PtPd3Au2 intermetallic in P4/mmm, no. 123, (101) slab, 13.6 Å slab by GGA-PBEsol → workfunction 5.19 eV
In2Ga4P5As in R3, Ge substituting for P (next to 4 Ga), 1 in 10 by r²SCAN → substitutional energy 1.43 eV
RuFeIrSi (ruthenium iron iridium silicide) in F-43m, no. 216 by GGA-PBEsol → elastic stiffness coefficient c12 212.2 GPa, elastic stiffness coefficient c44 118.8 GPa, maximum atom-resolved spin moment 3.005 μB, Hill-averaged Poisson ratio 0.326, vL (polycrystal) 5.818 km s⁻¹, transverse elastic wave velocity in the polycrystal 2.955 km s⁻¹
NbZn7Se8 in P-4m2, far pair by BEEF-vdW (remark: doubtful: the moment doesn't fit the electron count, so bands are partly filled on this k-mesh) → net spin magnetization integrated over the cell 3.069 μB, maximum atom-resolved spin moment 1.004 μB
V4AuC2S in P-6m2, (11-20) surface, 4.5 Å film by r²SCAN → N(E) within ~0.2 eV of EF 0.719 states/eV per atom
Zr3Co2Au intermetallic in P4/mmm, no. 123 by GGA-PBEsol (remark: doubtful: the cells may be in different spin or electronic states, so their differences needn't come from the stated change) → N(E) within ~0.4 eV of EF 1.099 states/eV per atom
Ca4Sn2N (calcium tin nitride) in I4_1/amd, no. 141 by GGA-PBEsol → softest optical mode frequency at q = 0 (negative if unstable) 36.22 cm-1
Bi2SbSe3 in P-3m1, no. 164, point defect V_{Bi}^{0} (site 1 of 2), 36 atoms per supercell, pure elements as reference by r²SCAN+D4 → ΔEf 2.59 eV
kesterite Cu2ZnGeS4, point defect Ru_{Zn}, 1-in-4 replacement by GGA-PBEsol → substitutional energy 2.48 eV
AgCuAl intermetallic in P2_1/m, no. 11, (010) slab, 11.0 Å slab by vdW-DF-C09 → γ_surf 1.39 J/m^2
Y3Ag2In in P4/mmm, (101) surface, 13.7 Å film by LDA → workfunction 3.67 eV
ZrRh3Zn2 intermetallic in P-3m1, no. 164, (10-10) slab, 11.3 Å slab by HSE03 → N(E) within ~0.2 eV of EF 0.333 states/eV per atom
Ta3NbC2N2 in P3m1, neutral N vacancy (next to 1 Nb and 3 Ta), 32-atom cell, from the pure elements by GGA-PBEsol → ΔEf 2.31 eV
MoCoGa in I4mm by GGA-PBEsol → a-axis length 2.760 Å, lattice constant c 10.12 Å
RuFe2Al3 intermetallic in P4/mmm, no. 123 by LDA (VWN) → N(E) within ~0.4 eV of EF 0.937 states/eV per atom, spin polarization around the Fermi energy -44.26 %, maximum atom-resolved spin moment 1.180 μB
Sc6Ga2N (scandium gallium nitride) in Fm-3m, no. 225, point defect Hg_{Ga}, 1-in-8 replacement by r²SCAN+SOC → substitutional energy -0.08 eV
PdGa3Sn intermetallic in P2_1/m, no. 11, (010) slab, 5.8 Å slab by HSEsol (remark: doubtful) → N(E) within ~0.2 eV of EF 0.315 states/eV per atom
AuSnSb2 (gold tin antimonide) in I-42d, no. 122, point defect O_{i}^{0}, 32 atoms/cell by LDA → N(E) within ~0.4 eV of EF 0.412 states/eV per atom
RhPt3 intermetallic in R-3m, no. 166, (11-20) slab, 6.9 Å slab by r²SCAN+SOC → workfunction 4.95 eV
Sn3TeSe3 in P21/m by MACE-MPA-0 (machine-learned potential) (remark: without LO-TO splitting) → highest Γ-point phonon frequency 170 cm-1
K4SnO4 (potassium tin oxide) in P-1, no. 2 by r²SCAN → a-axis length 6.501 Å, lattice parameter b 6.511 Å, lattice constant c 9.752 Å
ordered Sn0.1Ge0.2Si0.7 in Imm2, no. 44, point defect Ga_{Si} (site 4 of 7), 1-in-35 replacement by r²SCAN → theoretical maximum gap around the Fermi energy 0.328 eV, theoretical energy gap between occupied and unoccupied states 0.000 eV
RhBiSe in P213, (001) surface, 12.6 Å film by GGA-PBEsol → ionization potential 4.55 eV
TlCuHfSe3 (thallium copper hafnium selenide) in Cmcm, no. 63 by HSE → theoretical maximum gap around the Fermi energy 1.263 eV, theoretical energy gap between occupied and unoccupied states 1.263 eV